intermetallic Cu₁₅Al₄Sn in #123 was studied in DFT (r2SCAN), where its absorption of a small sphere in water (400 to 700 nm) equals 23 μm²/μm³ and its absorption of a small sphere in water (700 to 1350 nm) equals 2.0 μm²/μm³.